amorphous In-Ga-Zn-O (In:Ga:Zn = 2:3:1), O atom (bonded to 2 In and 1 Ga; 3.72 Å from the defect) at an O vacancy (charge +2; the missing O was bonded to 2 Ga and 1 Zn; nearest metals Ga at 1.7 Å, Ga at 2.3 Å, Zn at 2.5 Å, Ga at 3.4 Å and Zn at 3.7 Å) by r2SCAN meta-GGA (remark: not checked against measurements; a learned potential made the glass; includes a lasting rearrangement of the glass; without the cell's charged background, about 0.2 eV higher per unit of positive charge; with the core hole its sign may differ) -> initial-state O 1s core-level shift (CLS) from the mean O binding energy in the defect-free film -0.08 eV, ΔEB(O 1s, initial state) with respect to the same site in the defect-free cell 0.31 eV